Computed values

Q: What does r²SCAN give for TiSi2 in Cmcm (C49 structure, axes a < c < b, shear on (010) along [100], all other stresses relaxed) (remark: past the first instability in r2SCAN)?
A: The shear stress based on instantaneous area at a shear strain γ of 21% is 17.1 GPa, the shear stress based on instantaneous area at a shear strain γ of 22.8% is 16.9 GPa and the shear stress based on instantaneous area at a shear strain γ of 24.5% is 14.1 GPa.

Task: estimate the r²SCAN+rVV10 result for the band of the Mo-O stretch of O bonded to Mo (one mode per cell) at the reacting site before the step MoO2Cl* → MoO2* + Cl* (earlier: MoO2Cl2 dissociates at its bond to Cl) on unpassivated Ge(100) reconstructed into asymmetric dimers with p(2×2) periodicity (A_cell = 1.3 nm²).
Answer: mean internuclear distance r of the bonds taking part in the stretch 1.680 Å and bond-parallel Cartesian force constant k_∥ between the two bonded atoms 48.1 eV/Å²

Q: What does r²SCAN+rVV10 give for the etch step *TaF + *F → TaF2(g) (the Ta is an adatom, and takes F from the terrace) on Ta(110) with 0.8 F/nm² on the terrace (A = 1.23 nm² per surface cell) (remark: not checked against measurements; a higher saddle may lie on the way)?
A: The activation energy barrier is 0.71 eV and the E_TS − E_products(ads) is 1.05 eV.

Q: What does HSE give for the Si(i) defect in β-SiC (3C polytype, charge +2, spin 1, about C3v symmetry, nucleus: C with 4 Si at 1.87 to 1.91 Å, 4.74 Å from the atom with the most spin, mean of 6 alike) (remark: the ground state is unsure; the cell is far too small for this state)?
A: The isotropic ¹³C hyperfine coupling constant is 9.16 MHz, the anisotropic ¹³C HFC A_aniso (A∥ = A_iso + 2A_aniso) is 0.05 MHz, the spin density integrated over the atom's Voronoi cell is 0.005 electrons, the l = 0 projected spin population in the atom's PAW sphere is 0.002 electrons and the spin-up minus spin-down p occupation in the atom's PAW sphere is -0.002 electrons.

Task: estimate the r²SCAN+rVV10 result for the Sn(Se) defect in ordered GeSe0.75S0.25 in P-1 (ordered compound, not a random alloy, Wyckoff site 2i, 3 × Ge at d_avg = 2.57 Å) (remark: a lower state may be missing).
Answer: number of singly occupied orbitals in the -1 charge state 1, number of singly occupied orbitals in the -2 charge state 0.0 and μ_Sn in the PAW sphere at defect charge state q = -1 0.17 Bohr magnetons

Task: estimate the r²SCAN-D4/SMD//B3LYP-D4 with 12 explicit outer waters result for the acid ionization of [Bi(C2H8N2)(H2O)5]³⁺ in water to H⁺ and the conjugate base [Bi(C2H8N2)(OH)(H2O)4]²⁺ (ligand, in any protonation state: ethylenediamine) (remark: the same calculation in ωB97M-V/SMD missed its lab check; the method's mean absolute error on like measurements is 2.6 log units).
Answer: pK_a at 25 °C -1.3

Task: estimate the PBE0-D3(BJ) on r²SCAN+rVV10 geometries result for the reaction Te-O + NH3 → Te-NH2 + H-O of one molecule with one Te-O bond in amorphous phase of TeO2 (scission of a representative 2.03 Å bond, with 4 O around the attacked tellurium and 2 Te subtending 123° at the leaving oxygen) (remark: the same calculation in r2SCAN+rVV10 missed its lab check on reaction energies; a learned potential made the glass; other bonds change too; the attacked bond doesn't fully break; the search may have missed a lower form).
Answer: ΔE_rxn (vs. free molecule + empty glass, negative = favourable) 1.41 eV

Q: What does HSE give for a C atom (bonded to 1 O at 1.42 Å and 2 C at 1.53 to 1.56 Å; 0.4 Å from the defect's centre; 0.8 Å into the 4H-SiC from the interface) at a Si vacancy (charge +1; spin moment 1 μB; 0.7 Å into the 4H-SiC from the interface) in a stack of SiO2 on 4H-SiC(11-20) (remark: one small model of the interface; includes a wider rearrangement of the stack; atoms move off their sites)?
A: The ground-state intrinsic atomic orbital (IAO) charge on the carbon atom is 0.17 e.

Q: What does RPBE on r²SCAN+rVV10 geometries give for a short-circuited W(110)/ZrO2(001)/W(110) capacitor with a polar Pca2_1 film (N = 8 cation planes, bcc W electrodes strained to the film lattice, abrupt monodomain model, P from the cubic (Fm-3m) fluorite reference, top interface modified by −1/2 O and +1/2 N per outermost cation, P toward the top interface) (remark: not checked against measurements)?
A: The n-type Schottky barrier shift at the top interface with respect to the stoichiometric case is -0.54 eV.

Q: What does HSE give for a regular Si-Si bond with added H and OH near the interface of SiO2 on Si(001) (model 3) (1.6 Å into the Si from interface 1) (remark: one site in one model; its rebonding leaves an atom further out short of a bond; its depth differs with its charge; this method missed its lab check)?
A: The isotropic Si-29 hyperfine coupling constant of the atom with the largest spin density, charge state +1 is -215.5 MHz.

Task: estimate the B3LYP-D4/C-PCM result for the aqueous-phase TS2 for Si-N bond dissociation of the silicon nitride cluster Si(NHSiH3)(NH2)2-NH2 by H3PO4 accompanied by H3O⁺ (3 further explicit waters, etchant at 1 mol/L, its parts already together, associative path; at this point: Si-N breaks).
Answer: r(Si–N_leaving) 2.930 Å and absolute value of the imaginary frequency 96 cm-1

Task: estimate the GGA-PBEsol result for the band of the antisymmetric Al-N stretch of N bonded to three Al and Hf (mixed with the Hf-N stretch of N bonded to three Al and Hf; the highest in wavenumber of 3 such; one mode per cell) at the reacting site after the step Hf(NMe2)4 → Hf(NMe2)3* + NMe2* on bare (10-10) facet of AlN (A_cell = 0.9 nm²) (remark: the product may have lower forms).
Answer: ω_harm 764 cm-1